Computed values

| formula | symmetry | system | theory | CBM depth below vacuum [eV] |
|---|---|---|---|---|
| WMoSeTe₃ | No. 11 | two-dimensional (2D) nanosheet, N = 2 layers | optB88-vdW | 4.05 |
| SnGeSb₂Se₂Te₃(010) surface | No. 8 | 11.8 Å thin film | rSCAN | 3.97 |